Computed values

We ran r2SCAN+rVV10 on an interstitial chlorine atom (Clᵢ) in 1T-HfS₂ (space group P-3m1) (remark: the guest may have taken a host atom's site) and found that its Cl–Hf nearest-neighbour bond length for charge +1 is 2.61 angstrom.